Calculated properties

When the recoil ejection of Ta from the surface of bare cubic TaN(100) (kick along the outward normal to the Ta atom, which has 5 Ta-N bonds to the surface and lies 0.35 Å below the highest atom, 0.77 nm² cell at 0 K, one trajectory after a recoil of 9.477 eV) is calculated with r2SCAN molecular dynamics, the height gained by the tantalum atom after 204.48 fs is 3.52 Å and the height gained by the tantalum atom after 269.04 fs is 4.01 Å.